PBE predicts that monoclinic La₂YLuO₆ in Pm, no. 6 (-1.5% uniaxial strain along [100]) has an E_strained − E_unstrained of 1.198 meV/atom and a uniaxial stress σ (positive in tension) of -1.565 GPa.

PET-OMAD-S (machine-learned potential) predicts that tetragonal K₃NbO₈ in I4̄2m, no. 121 (-1% biaxial strain in the (110) plane) has an E_strained − E_unstrained of 0.514 meV/atom and an average of the two in-plane principal stresses (tension taken as positive) of -0.547 GPa.

CHGNet 0.3.0 (machine-learned potential) gives tetragonal barium iron niobate in P4/mmm, no. 123 (+0.8% biaxial strain in the (001) plane) an E_strained − E_unstrained of 1.414 meV/atom and an average of the two in-plane principal stresses (tension taken as positive) of 1.961 GPa.

MACE-MPA-0 (machine-learned potential) gives trigonal In₃AlGa₂N₆ in P31m, no. 157 (+1.5% uniaxial strain along [0001]) an E_strained − E_unstrained of 2.505 meV/atom and a uniaxial stress σ (positive in tension) of 3.961 GPa.

PET-OMat-S (machine-learned potential) predicts that tetragonal rhodium dioxide in P4₂/mnm, no. 136 (+0.75% uniaxial strain along [110]) has an E_strained − E_unstrained of 0.645 meV/atom and a uniaxial stress σ (positive in tension) of 2.583 GPa.

MACE-MPA-0 (machine-learned potential) predicts that collinsite (Ca₂MgH₄P₂O₁₀) (-1% biaxial strain in the (001) plane) has an E_strained − E_unstrained of 1.090 meV/atom and an average of the two in-plane principal stresses (tension taken as positive) of -1.750 GPa.

PBEsol gives monoclinic Zn₂BiNbN₄ in Pm, no. 6 (-0.75% biaxial strain in the (010) plane) an E_strained − E_unstrained of 1.138 meV/atom and an average of the two in-plane principal stresses (tension taken as positive) of -1.661 GPa.

MACE-MPA-0 (machine-learned potential) gives orthorhombic MnFePt₂ in Pmmm, no. 47 (-0.8% uniaxial strain along [010]) an E_strained − E_unstrained of 0.155 meV/atom and a uniaxial stress σ (positive in tension) of -0.455 GPa.

PET-OMat-S+D3(BJ) (machine-learned potential) gives monoclinic ordered Hf₀.₅Zr₀.₅O₂ in P2₁/m, no. 11 (+0.8% biaxial strain in the (001) plane) an E_strained − E_unstrained of 1.253 meV/atom and an average of the two in-plane principal stresses (tension taken as positive) of 2.208 GPa.

r2SCAN gives Cd6Se5Te in Cm (+2.25% biaxial strain in the (010) plane, other dimensions held) (remark: doubtful) an E_strained − E_unstrained of 8.955 meV/atom.

LDA gives trigonal magnesium germanium nitride in P3m1, no. 156 (+1% biaxial strain in the (0001) plane, other dimensions held) an E_strained − E_unstrained of 2.554 meV/atom and an average of the two in-plane principal stresses (tension taken as positive) of 3.439 GPa.

rigid-ion Morse (force field) gives orthorhombic ordered Zr₀.₅Ti₀.₅O₂ in Cmmm, no. 65 (+0.5% biaxial strain in the (001) plane) an E_strained − E_unstrained of 0.837 meV/atom and an average of the two in-plane principal stresses (tension taken as positive) of 2.294 GPa.

PET-OMAD-S (machine-learned potential) gives trigonal Cd₂ZnSe₃ in P3m1, no. 156 (-0.75% biaxial strain in the (11-20) plane) an E_strained − E_unstrained of 0.692 meV/atom and an average of the two in-plane principal stresses (tension taken as positive) of -0.572 GPa.

PBEsol gives a sheet of GeBi₂S₂Te₂ (+1% biaxial strain in its plane) an E_strained − E_unstrained of 1.575 meV/atom and an average in-plane stress (tensile positive) of 1.191 N/m.

LAK gives monoclinic Au₂P₃ in C2/m, no. 12 (+1.6% uniaxial strain along [010]) an E_strained − E_unstrained of 1.657 meV/atom and a uniaxial stress σ (positive in tension) of 1.706 GPa.

PET-OMat-S (machine-learned potential) predicts that R-phase bismuth ferrite (-3% biaxial strain in the (0001) plane) (remark: not the ground state) has an E_strained − E_unstrained of 21.93 meV/atom and an average of the two in-plane principal stresses (tension taken as positive) of -9.324 GPa.